Simulation summary

PBEsol predicts that In2GaSbAs2 (space group P3m1) (-0.8% uniaxial strain along [0001]) has a volume of 28.4 Å³/atom.